Simulation summary

Within PBEsol, KO3Br (R3m, No. 160) (+2.4% biaxial strain in the (0001) plane) is found to have a hole effective mass (harmonic mean over directions) of 2.492 m0, an energy relative to the unstrained structure of 2.432 meV/atom and an average in-plane stress (σ_xx + σ_yy)/2 (tensile > 0) of 1.020 GPa.

the lithium oxide Li2O (Fm-3m, No. 225) (+0.75% shear strain between [001] and [110]) was studied in PBEsol, where its mean nearest-neighbour (NN) spacing equals 1.977 Å, its shortest center-to-vertex distance in the Li coordination polyhedron equals 1.977 Å and its distance from Li to its farthest first-shell neighbor equals 1.991 Å.

rock-salt HfC (Fm-3m) (+2% biaxial strain in the (001) plane, other dimensions held) was studied in PET-OMAD-S (machine-learned potential), where its energy relative to the unstrained structure equals 17.02 meV/atom and its average in-plane stress (σ_xx + σ_yy)/2 (tensile > 0) equals 10.84 GPa.

the gold zinc arsenide AuZnAs (F-43m, No. 216) was studied in PBEsol (remark: without LO-TO splitting), where its maximum zone-center phonon frequency (no LO-TO splitting) equals 108 cm^-1.